| formula | space group | case | functional | remark | result |
|---|---|---|---|---|---|
| HfRu2RhIn2 | No. 123 | partner: GaN(10-10) | r2SCAN meta-GGA | - | work of adhesion to GaN(10−10) (r2SCAN) 2.66 J m⁻²; wetting ratio on GaN(10−10) (r2SCAN) 0.58 |
| hexagonal NiAs (10-10)/cubic Cu (110) junction, lattice match 2 | - | - | r2SCAN+rVV10 | - | work per unit area to separate the interface into two free surfaces 2.44 J m⁻²; minimum distance across the interface d_min 2.33 angstrom; contact potential 0.557 eV |
| hexagonal Cr2AlC (0001)/monoclinic Lu2WO6 (001) junction | - | - | r2SCAN+rVV10 | - | minimum distance across the interface d_min 1.83 angstrom; dipole potential step across the interface 0.866 eV |
| Ca2HfZrO6 | P42/n | (100) surface | r2SCAN meta-GGA | - | surface energy γ 1.23 J m⁻² |
| trigonal Ti2O (01-11)/hexagonal Li3P (10-10) junction | - | - | r2SCAN+rVV10 | - | minimum distance across the interface d_min 1.92 angstrom; dipole potential step across the interface 1.65 eV |
| CaIn2 | P63/mmc | - | r2SCAN meta-GGA | - | shear elastic modulus 34 GPa; Young modulus 81 GPa |
| WSi2 on InGaAs2(001) | - | - | r2SCAN with HSE06 band edges | this method failed a lab check: a barrier's change between two contacts on one III–V crystal; this method failed a lab check: a barrier's change between two nitrides or other such compounds on Si or Ge | φ_Bn -0.0250 eV; φ_Bp 0.544 eV |
| Hg4InGa7O16 | R-3m | - | HSE06 hybrid DFT | - | theoretical band gap with SOC 2.01 eV |
| Si0.9375Ge0.0625/Si0.4375Ge0.5Sn0.0625 on Si0.625Ge0.375(001) | - | - | HSE06 + SOC | - | band offset CBM(Si0.4375Ge0.5Sn0.0625) − CBM(Si0.9375Ge0.0625) 0.349 eV; band offset VBM(Si0.9375Ge0.0625) − VBM(Si0.4375Ge0.5Sn0.0625) -0.516 eV; theoretical band gap E_g of Si0.9375Ge0.0625 0.892 eV; theoretical band gap E_g of Si0.4375Ge0.5Sn0.0625 0.726 eV |
| MgHf6B8C3 | No. 164 | partner: Cu(001) | r2SCAN+rVV10 | - | work of adhesion to Cu(001) (r2SCAN+rVV10) 6.05 J m⁻²; adhesion-to-cohesion ratio for contact with copper (001) at the r²SCAN-rVV10 level 1.48 |
| cubic AgCl (100)/cubic CaO (100) junction | - | - | r2SCAN+rVV10 with HSE06 band edges | - | band offset VBM(AgCl) − VBM(CaO) -0.260 eV; band offset CBM(AgCl) − CBM(CaO) -3.21 eV |
| LiGa2VN4 | No. 31 | partner: Ag(001) | r2SCAN+rVV10 | - | work of adhesion to Ag(001) (r2SCAN+rVV10) 1.03 J m⁻²; adhesion-to-cohesion ratio for contact with silver (001) at the r²SCAN-rVV10 level 0.40; interface energy with Ag(001) (r2SCAN+rVV10) 1.75 J m⁻² |
| hexagonal C (0001)/trigonal MgBr2 (0001) junction | - | - | r2SCAN+rVV10 | this method failed a lab check: work of separation | work per unit area to separate the interface into two free surfaces 0.257 J m⁻² |
| cubic KCl (110)/cubic LuNiSb (110) junction, lattice match 2 | - | - | r2SCAN+rVV10 with HSE06 band edges | - | band offset VBM(KCl) − VBM(LuNiSb) -5.84 eV; band offset CBM(KCl) − CBM(LuNiSb) 0.410 eV |
| Fm-3m KCl(100) on R-3m RbSmSe2(0001) | - | - | r2SCAN+rVV10 | - | work per unit area to separate the interface into two free surfaces 0.152 J m⁻²; minimum distance across the interface d_min 3.21 angstrom; dipole potential step across the interface 1.04 eV |
| Fm-3m LiF(100) on P-4m2 HgCdTe2(001) [zincblende (100)] | - | - | r2SCAN+rVV10 with HSE06 band edges | - | band offset VBM(LiF) − VBM(HgCdTe2) -4.91 eV; band offset CBM(LiF) − CBM(HgCdTe2) 6.51 eV |
| cubic VRh3 (100)/tetragonal ZrO2 (001) junction | - | - | r2SCAN+rVV10 | this method failed a lab check: work of separation | work per unit area to separate the interface into two free surfaces 2.79 J m⁻² |
| P-6m2 WC(10-10) on Fm-3m Li3Sb(100) | - | - | r2SCAN+rVV10 with HSE06 band edges | this method failed a lab check: a barrier's change between two metals on one substrate | φ_Bn 0.424 eV; φ_Bp 0.605 eV |
| hexagonal Ru (10-11)/orthorhombic AlGaN2 (100) [wurtzite (11-20)] junction | - | - | r2SCAN+rVV10 | - | minimum distance across the interface d_min 2.05 angstrom; dipole potential step across the interface 0.409 eV |
| tetragonal Ti5Se4 (110)/tetragonal CaO2 (001) junction | - | - | r2SCAN+rVV10 | this method failed a lab check: work of separation | work per unit area to separate the interface into two free surfaces 5.22 J m⁻² |
| hexagonal Ti (0001)/orthorhombic ZnSiN2 (120) junction | - | - | r2SCAN+rVV10 | - | minimum distance across the interface d_min 1.89 angstrom; dipole potential step across the interface 0.0924 eV |
| R-3m CdCl2(0001) on F-43m ZnSe(111)B, fit 2 | - | - | r2SCAN+rVV10 with HSE06 band edges | - | band offset VBM(CdCl2) − VBM(ZnSe) -3.63 eV; band offset CBM(CdCl2) − CBM(ZnSe) -1.11 eV |
| cubic K2Se (110)/monoclinic Ba2TiO4 (10-1) junction | - | - | r2SCAN+rVV10 with HSE06 band edges | - | band offset VBM(K2Se) − VBM(Ba2TiO4) 1.63 eV; band offset CBM(K2Se) − CBM(Ba2TiO4) -1.18 eV |
| cubic Ta3Al2C (100)/cubic KI (100) Schottky contact | - | - | r2SCAN+rVV10 with HSE06 band edges | this method failed a lab check: a barrier's change between two metals on one substrate | φ_Bn 1.48 eV; φ_Bp 3.23 eV |